| Crystal | Case | Functional | Remark | ΔV_vac relative to the unmodified surface, referenced to the bulk-like potential in the slab interior [eV] |
|---|---|---|---|---|
| partially F-substituted Ge(100)-(2×1):Cl (one Cl per dimer atom, 6.3 Cl nm⁻² exchanged for F) | simulation cell with a 1.28 nm² cross-section parallel to the surface | rev-vdW-DF2//r2SCAN+rVV10 | r2SCAN+rVV10 missed its lab check on level shifts | 0.82 |